DFT results

At the DFT-HSE06 level, an As atom occupying a Se lattice site (As_Se) (site 1 of 2) in a sheet of In2SSe2 (substitution level 1/8) (remark: doubtful) shows an electron affinity χ of 4.86 eV. At the DFT-HSE06 level, the baddeleyite-type TiO2 (010) surface (4.9 Å thick film) shows an electron affinity χ of 3.28 eV. As measured, TiO2 (phase not stated) has an electron affinity of 4 eV.